Calculated properties

At the DFT (r2SCAN) level, a film of crystalline IrZn on amorphous ZrO2, interfacial oxygen 4.5 nm⁻² (remark: a learned potential made the glass; this method failed its lab check) shows an effective work function of 5.210 eV. At the DFT (r2SCAN) level, CoPt on amorphous Al2O3 (remark: a learned potential made the glass; this method failed a lab check: effective work function on HfO₂) shows an effective work function of 5.002 eV. According to DFT (r2SCAN), a film of crystalline Ru on amorphous Al2O3, interfacial oxygen 7 nm⁻² (remark: a learned potential made the glass; this method failed its lab check) has an effective work function of 5.984 eV. According to DFT (r2SCAN), crystalline Hf3Ta on amorphous ZrO2 with 7 O/nm² between them (remark: a learned potential made the glass; this method failed its lab check) has an effective work function of 3.604 eV. According to DFT (r2SCAN), a film of Fe3Rh on amorphous ZrO2 (remark: a learned potential made the glass; this method failed a lab check: effective work function on HfO₂) has an effective work function of 4.399 eV. According to DFT (r2SCAN), a film of largely disordered CuTi on amorphous HfSiO4, interfacial oxygen 4.5 nm⁻² (remark: a learned potential made the glass; this method failed its lab check) has an effective work function of 3.994 eV. According to DFT (r2SCAN), a film of La3Au on amorphous SiO2 (remark: a learned potential made the glass) has an effective work function of 3.152 eV and a work function of the parted electrode of 2.653 eV. According to DFT (r2SCAN), a film of crystalline HfTiC2 on amorphous ZrO2 (remark: a learned potential made the glass; this method failed its lab check) has an effective work function of 4.539 eV. According to DFT (r2SCAN), a film of CoLu on amorphous ZrO2 (remark: a learned potential made the glass; this method failed a lab check: effective work function on HfO₂) has an effective work function of 3.636 eV. At the DFT (r2SCAN) level, crystalline CrPd on amorphous Al2O3 with 7 O/nm² between them (remark: a learned potential made the glass; this method failed its lab check) shows an effective work function of 5.620 eV. At the DFT (r2SCAN) level, a film of largely disordered Ca3Lu on amorphous ZrO2, interfacial oxygen 7 nm⁻² (remark: a learned potential made the glass; this method failed its lab check) shows an effective work function of 3.347 eV. According to DFT (r2SCAN), a film of InPt on amorphous Al2O3 (remark: a learned potential made the glass; this method failed a lab check: effective work function on HfO₂) has an effective work function of 4.261 eV. According to DFT (r2SCAN), a film of largely disordered Y3Nb on amorphous ZrO2, interfacial oxygen 4.5 nm⁻² (remark: a learned potential made the glass; this method failed its lab check) has an effective work function of 3.478 eV. At the DFT (r2SCAN) level, Ba on amorphous Al2O3 (remark: a learned potential made the glass; this method failed a lab check: effective work function on HfO₂) shows an effective work function of 3.346 eV. According to DFT (r2SCAN), Al3Ag on amorphous Al2O3 (remark: a learned potential made the glass; this method failed a lab check: effective work function on HfO₂) has an effective work function of 3.782 eV. At the DFT (r2SCAN) level, a film of crystalline NbAlC2 on amorphous HfO2 (remark: a learned potential made the glass; this method failed its lab check) shows an effective work function of 3.546 eV. At the DFT (r2SCAN) level, a film of Ru3Zr on amorphous Al2O3 (remark: a learned potential made the glass; this method failed a lab check: effective work function on HfO₂) shows an effective work function of 4.189 eV. At the DFT (r2SCAN) level, largely disordered Sc3Ru on amorphous Al2O3 (remark: a learned potential made the glass; this method failed its lab check) shows an effective work function of 3.476 eV. According to DFT (r2SCAN), largely disordered BaZr on amorphous ZrO2 (remark: a learned potential made the glass; this method failed its lab check) has an effective work function of 3.585 eV. According to DFT (r2SCAN), crystalline Pt3Nb on amorphous ZrO2 with 4.5 O/nm² between them (remark: a learned potential made the glass; this method failed its lab check) has an effective work function of 5.057 eV. At the DFT (r2SCAN) level, a film of crystalline CuIr on amorphous HfO2 (remark: a learned potential made the glass; this method failed its lab check) shows an effective work function of 4.919 eV. According to DFT (r2SCAN), crystalline PtW on amorphous ZrO2 (remark: a learned potential made the glass; this method failed its lab check) has an effective work function of 4.343 eV. At the DFT (r2SCAN) level, a film of crystalline Pd on amorphous HfO2, interfacial oxygen 7 nm⁻² (remark: a learned potential made the glass; this method failed its lab check) shows an effective work function of 6.394 eV. At the DFT (r2SCAN) level, a film of crystalline ReTa on amorphous Al2O3, interfacial oxygen 7 nm⁻² (remark: a learned potential made the glass; this method failed its lab check) shows an effective work function of 5.003 eV.